Calculated properties

[HISS] Sc3MnAl3Si2 [P31m], neutral Sc vacancy, 27-atom cell (remark: not the ground state; doubtful): net magnetic moment of the simulation cell (spin only) = 8.769 Bohr magnetons
[mBEEF] In5P2Sb3 [Cm], neutral Sb on the In site (Sb_In) (site 3 of 5), 40-atom simulation cell (remark: doubtful): net magnetic moment of the simulation cell (spin only) = 0.223 Bohr magnetons, maximum site-projected spin moment = 0.040 Bohr magnetons
[r2SCAN+rVV10] TiS2 [I41/amd], Sr on the Ti site (Sr_Ti), 1 of 8 replaced (remark: doubtful: the moment doesn't fit the electron count, so bands are partly filled on this k-mesh): net magnetic moment of the simulation cell (spin only) = 0.537 Bohr magnetons, maximum site-projected spin moment = 0.067 Bohr magnetons
[DFT-LDA] Cu2Sc3CsTe6 [C2/m], neutral Te vacancy (V_Te) (next to 4 Sc), 36-atom simulation cell (remark: doubtful: the moment doesn't fit the electron count, so bands are partly filled on this k-mesh): net magnetic moment of the simulation cell (spin only) = 0.760 Bohr magnetons, maximum site-projected spin moment = 0.184 Bohr magnetons